[r²SCAN+rVV10] Nb3WS8 [R3m]: net moment = 0.21 μB/atom
[r²SCAN+U+rVV10] EuMnI4 [P2/m]: net moment = 0.00 μB/atom
[r2SCAN] Ti7P2S2 [Imm2]: net moment = 0.04 μB/atom
[r2SCAN] LaNi4Ag [F-43m]: net moment = 0.25 μB/atom
[r2SCAN] FeNi9Ge2 [P4/mmm]: net moment = 0.53 μB/atom
[r2SCAN] Bi3RuO7 [C222_1]: net moment = 0.00 μB/atom
[r2SCAN] ordered Ba0.75Sr0.0625Ca0.1875 [P4/mmm]: net moment = 0.04 μB/atom
[r2SCAN] TiMnFe2Ir2Al2 [C2]: net moment = 0.00 μB/atom